Computed values

1. HfTi3C2As2 in P3m1, (11-20) facet, 8.0 Å film: TM N(E) within ~0.2 eV of EF 0.401 states/eV per atom
2. scandium nickel phosphide (ScNi2P2) in P-3m1, neutral phosphorus self-interstitial, 30-atom cell, from the pure elements: DFT (PBEsol) formation energy E_f 1.26 eV
3. ruthenium palladium silicide (Ru4PdSi5) in P4/mmm, (110) facet, 8.2 Å film: DFT (r2SCAN) theoretical band gap Eg 0.00 eV
4. intermetallic La4RuZn2 in C2/m: HSEsol theoretical band gap Eg 0.00 eV
5. strontium niobium aluminum oxide (Sr3NbAl2O9) in P-3m1: DFT (PBEsol) C33 321.3 GPa, C44 99.36 GPa, Poisson's ratio νH in the Hill approximation 0.251
6. intermetallic MoNiCu in P-6m2, (11-20) facet, 6.1 Å film: HISS N(E) within ~0.2 eV of EF 0.676 states/eV per atom
7. rutile GeO2 in P42/mnm, Se substituting for Ge, 6.25% Se: GW (G0W0@r2SCAN) theoretical largest spacing between adjacent energy levels near the Fermi level 3.366 eV, theoretical HOMO-LUMO gap 3.366 eV [expt.: undoped GeO2 (rutile, P42/mnm): band gap 4.68 eV]
8. Nb4B2SnAs in P-6m2, (11-20) facet, 5.0 Å film: MACE-MPA-0 (machine-learned potential) surface energy γ 2.21 J m⁻²
9. ZrAu2, (100) film, about 7 Å thick, with Cu for the outermost Au: BLYP N(E) within ~0.2 eV of EF 0.821 states/eV per atom, largest local magnetic moment (spin contribution) 0.000 μ_B
10. intermetallic NiCu2Sn4 in R-3m, cobalt-for-copper substitution, 1 in 8: DFT (r2SCAN) N(E) within ~0.4 eV of EF 0.400 states/eV per atom
11. barium zirconium titanium oxide (Ba3Zr2TiO9) in P-3m1, rubidium-for-barium substitution (site 2 of 2), 1 in 9: hybrid DFT (HSE06) theoretical largest spacing between adjacent energy levels near the Fermi level 3.988 eV, theoretical HOMO-LUMO gap 0.000 eV, largest local magnetic moment (spin contribution) 0.059 μ_B
12. CaZn2P2 in P-3m1: HSE06@PBE theoretical largest spacing between adjacent energy levels near the Fermi level 1.598 eV, theoretical HOMO-LUMO gap 1.598 eV